Calculated properties

| formula | symmetry | method | result |
|---|---|---|---|
| monoclinic AgAlP₂S₆ | C2, No. 5 | rev-vdW-DF2 | density 3.18 g/cm³; energy above competing phases -15 meV/atom |
| AuZr6N4 | I4/mmm | DFT (r2SCAN) | density 8.32 g/cm³; cohesive energy 6.71 eV/atom; states at Fermi level 0.386 per eV per atom |
| YOs2B2 | Fddd | DFT (PBEsol) | density 11.38 g/cm³; states at Fermi level 0.31 per eV per atom |
| orthorhombic silver tetraiodozincate (Ag₂ZnI₄) | Fddd, No. 70 | r²SCAN+D4 | density 5.31 g/cm³; energy above competing phases 48 meV/atom |